α-quartz SiO2 in P3221, N on O's site next to S on O's site, charge 0, spin 1/2, about C1 symmetry, nucleus: S with 2 Si at 2.09 Å, part of the defect, 2.78 Å from the atom with the most spin by PBEsol on HSE06 geometries -> quadrupole coupling eQVzz/h of ³³S -14.4 MHz, net spin on the atom (in its Voronoi cell) 0.231 electrons